DFT results

Si3GeC4 (space group Cm) by PBEsol => excess enthalpy over a mechanical mixture of P63mc SiC and P63mc GeC 9.873 meV atom⁻¹
SrIrIn2 (space group Cmcm), (001) surface, 12.1 Å film by r2SCAN+SOC => average DOS within approximately ±0.2 eV of the Fermi level 0.570 states/eV per atom
orthorhombic SiSe (space group Cmc21, orthorhombic), freestanding sheet, 1L by HSE06+D3 (remark: doubtful) => E_vac − E_VBM 5.04 eV
Hf2FeIn (space group P4/mmm), Co substituting for Fe, 25% Co by MS-PBEl => average DOS within approximately ±0.4 eV of the Fermi level 0.725 states/eV per atom, spin polarisation in the vicinity of the Fermi level 15.92 %, max. atomic spin moment ms 1.267 μ_B
monoclinic MgHgZn4Te6 (magnesium mercury zinc telluride) (space group Cm, monoclinic) by PBEsol => bulk modulus K 46 GPa
(110) tetragonal W-Mo-Cr compound WMo2Cr surface (space group P4/mmm, tetragonal), 8.7 Å thick film by HSE06 => electron work function 4.77 eV
tetragonal Y-Zn-In compound YZnIn6 (space group P4/mmm, tetragonal) by HSEsol => average DOS within approximately ±0.4 eV of the Fermi level 0.420 states/eV per atom
tetragonal Cu3SbSe4 (space group I-42m, tetragonal), Co substituting for Sb (Co_Sb), substitution level 1/4 by HSE06 (remark: doubtful: the k-mesh, or the interpolation on it, may be too coarse) => total spin moment per cell 1.758 μ_B, max. atomic spin moment ms 2.356 μ_B
orthorhombic Ti-Co-Al compound TiCoAl (space group Cmcm, orthorhombic) by r2SCAN+rVV10 => average DOS within approximately ±0.4 eV of the Fermi level 0.711 states/eV per atom
Cd4S3Te (space group R3m), (11-20) surface, 8.5 Å film by BLYP+D3 => electron affinity (EA) 3.63 eV
rhombohedral HgZn2S2Se (space group R3m, rhombohedral), As substituting for S (As_S) (next to 4 Zn), substitution level 1/8 by r²SCAN => cell length a 3.949 Å, unit-cell parameter c 30.30 Å, average nearest-neighbor distance at the 4-coordinate dopant site 2.380 Å, ΔV_atom/V_atom 0.809 %
MoPt2-type WPt2, Bi substituting for W (Bi_W), substitution level 1/9 by r²SCAN => cell length a 2.795 Å, unit-cell parameter b 3.984 Å, unit-cell parameter c 8.362 Å, average nearest-neighbor distance at the 12-coordinate dopant site 2.864 Å, ΔV_atom/V_atom 2.328 %